Calculations on Ga_Si-C_Si in 4H-carborundum (4H polytype, charge 0, spin 1/2, on the hexagonal site of Si and the quasi-cubic site of Si, about Cs symmetry, nucleus: C with 1 C at 1.59 Å, 2 Si at 1.93 Å and 1 Ga at 2.20 Å, with the most spin) with DD-PBE0 on HSE06 geometries yield a ¹³C isotropic hyperfine parameter a_iso of 40.6 MHz, a dipolar part of the ¹³C hyperfine interaction, (A∥ − A_iso)/2 of 36.8 MHz and a site spin magnetisation (Voronoi-cell integration) of 0.380 electrons.
With PBEsol on HSE06 geometries, we obtain for an Y_C center in cubic diamond (carbon) (charge +2, spin 3/2, about C3v symmetry, nucleus: C with 3 C at 1.50 Å and 1 Y at 2.05 Å, 3.13 Å from the atom with the most spin) (remark: the ground state is unsure) a ¹³C isotropic hyperfine parameter a_iso of 5.30 MHz, a dipolar part of the ¹³C hyperfine interaction, (A∥ − A_iso)/2 of 8.38 MHz and a site spin magnetisation (Voronoi-cell integration) of 0.215 electrons.